formula, symmetry, case, experimental value, method, remark, result
Au2AgGa, Pnma, -, -, r2SCAN, -, average volume per atom 18 Å3/atom
SnTa4WO14, Cc, spin-unpolarized, -, r²SCAN+rVV10, -, volumetric mass density 8.46 g/cm³; E_coh 7.07 eV/atom
AlN, Pnma, spin-unpolarized, "AlN (P63mc): cohesive energy 266.96 kcal/mol (enthalpy of atomisation at 298.15 K); AlN (point group 6mm, P63mc): density 3.26 g/cm³", r2SCAN, -, volumetric mass density 2.89 g/cm³; E_coh 5.69 eV/atom
AgSbTe, P-1, -, -, r²SCAN+rVV10, -, shear modulus of elasticity 11 GPa; modulus of elasticity in tension 29 GPa
MnZr3N5, P21/m, -, -, r2SCAN, -, computed energy band gap 1.5 eV
Ag2CuPO4, Cc, -, -, r²SCAN+rVV10, -, volumetric mass density 6.08 g/cm³; E_compound − E_competing phases 79 meV/atom; E_coh 4.44 eV/atom
SrAu5Al2As, P21/m, -, -, r2SCAN, -, volumetric mass density 11.05 g/cm³; E_compound − E_competing phases 40 meV/atom; E_coh 3.75 eV/atom; electronic density of states at the Fermi level N(EF) 0.22 per eV per atom
Fe2HfSe4, C2/m, -, -, r²SCAN+rVV10, -, average volume per atom 23 Å3/atom
SnVO2, P21/c, -, -, r²SCAN+U+rVV10, -, volumetric mass density 5.58 g/cm³; E_compound − E_competing phases 53 meV/atom; electronic density of states at the Fermi level N(EF) 0.11 per eV per atom
CsF3, I4/mcm, -, -, r2SCAN, -, volumetric mass density 3.80 g/cm³; E_coh 2.39 eV/atom
CuZnNiO3, Cmcm, -, -, r²SCAN+U, -, average volume per atom 9 Å3/atom
NaHgAs, Pnma, -, -, r2SCAN, -, volumetric mass density 7.14 g/cm³; E_compound − E_competing phases 22 meV/atom; E_coh 1.80 eV/atom; electronic density of states at the Fermi level N(EF) 0.05 per eV per atom
Y2Sc2ZrP3, P1, -, -, r²SCAN+rVV10, -, E_f -1.3 eV/atom
Mg11Ni2Mn7Ge10O40, R-3m, -, -, r²SCAN+U, -, min(E_non-FM) − EFM -34 meV per magnetic atom
In2RuO6, P21212, -, -, r2SCAN, -, magnetic moment 0.2 μB/atom
Cu2FeF6, Pnnn, -, -, r²SCAN+U, -, maximum local magnetic moment 3.53 Bohr magnetons; μ_0M_s 0.41 T
K2MoCrAs2, P-6, -, -, r2SCAN, the magnetic order is undecided, maximum local magnetic moment 2.85 Bohr magnetons; μ_0M_s 0.05 T; abs((N_↑ − N_↓)/(N_↑ + N_↓)) at EF 24 %; min(E_non-FM) − EFM -11 meV per magnetic atom
NaSrMgBiTe, P4/nmm, -, -, vdW-DF3-opt2, -, volumetric mass density 4.94 g/cm³; E_compound − E_competing phases 19 meV/atom
CuI, P21/m, -, "CuI (marshite, F-43m): formation enthalpy -67.8 kJ/mol (298 K)", r²SCAN+rVV10, -, E_f -0.2 eV/atom
SrSn2Sb2, R-3m, -, -, r²SCAN+rVV10, -, shear modulus of elasticity 29 GPa; modulus of elasticity in tension 70 GPa
Ge5C2F2, P-1, -, -, r²SCAN+rVV10, -, volumetric mass density 4.30 g/cm³; E_compound − E_competing phases 71 meV/atom; E_coh 4.84 eV/atom; electronic density of states at the Fermi level N(EF) 0.01 per eV per atom
Hg5Ni3O8, R-3m, -, -, r2SCAN, -, E_f -0.6 eV/atom
ThFe, P21/m, -, -, PBEsol, -, bulk modulus 90 GPa
W2NiCu, P-3, -, -, r2SCAN, the magnetic order is undecided, maximum local magnetic moment 0.50 Bohr magnetons; μ_0M_s 0.00 T; abs((N_↑ − N_↓)/(N_↑ + N_↓)) at EF 0.00 %; min(E_non-FM) − EFM -1 meV per magnetic atom